Simulation summary

Compound	Symmetry	Theory	Result
Hf₃TiPt₂N	Immm, orthorhombic	DFT-r2SCAN	plasma frequency ω_p 2.80 eV; √⟨v_F²⟩ 3.71 ×10⁵ m/s; ρλ 25.9 ×10⁻¹⁶ Ω m²; ħω_p,min 1.49 eV; Drude plasma energy (maximum over directions) 3.69 eV; ρλ along the most favorable axis 17.8 ×10⁻¹⁶ Ω m²
Ta₂VTe₂Se₄	P3m1, trigonal	r2SCAN+rVV10	occupied Te 5p band center relative to the Fermi level -2.74 eV; number of electrons in occupied 4p states per Se atom 4.4; occupied Se 4p band center relative to the Fermi level -3.19 eV
La₆Ge₂SbTe₃	C2/m, monoclinic	r2SCAN+rVV10	occupied Te 5s band center relative to the Fermi level -11.72 eV; number of electrons in occupied 5p states per Te atom 4.5; occupied Te 5p band center relative to the Fermi level -3.46 eV
BaCaTaN3	Cmcm	DFT-r2SCAN	calculated direct band gap 2.41 eV; calculated band-gap energy (incl. SOC) 2.34 eV
BaSeS2	C2/c	r2SCAN+rVV10	V/N 27.7 Å^3/atom
Sr₂Au₇Ga	P4̄m2, tetragonal	DFT-r2SCAN	L* value 80; CIELAB a* 3; CIELAB yellow-blue coordinate b* 14; C* (CIELAB color) 14
YMgPd2As2	P63/mmc	DFT-r2SCAN	elastic modulus c11 193 GPa; elastic modulus c12 130 GPa; elastic modulus c13 57.8 GPa; elastic modulus c33 116 GPa; elastic modulus c44 25.0 GPa
K₂NaCa₂TiSi₇O₁₉(OH)	P1̄, triclinic	DFT-r2SCAN	energy separation between the two highest valence bands 0.00 eV
C₁₆H₁₀ClN₃O₂Zn	P2₁/m, monoclinic	r2SCAN+rVV10	electron effective mass m_e* along the b direction 1.8 m_0; electron mass 2° off the [101̄] direction 2.0 m_0; electron mass 18° off the [101] direction 5.1 m_0
La₃Mg₃Ir₂Au	P6̄2m, hexagonal	DFT-r2SCAN	absorption cross section per particle volume (C_abs/V) for a small sphere immersed in water, 400 to 700 nm 17 μm²/μm³; absorption cross section per particle volume (C_abs/V) for a small sphere immersed in water, 700 to 1350 nm 5.3 μm²/μm³
TiFeIrAl	F4̄3m, cubic	r2SCAN shifted to the HSE06 gap	α_direct at λ = 589 nm 13 per μm; ideal PCE at 0.5 μm absorber thickness (direct transitions only) 25.3 %
Rh₄Sb₃As	Pm, monoclinic	DFT-HSE06	calculated energy band gap 0.00 eV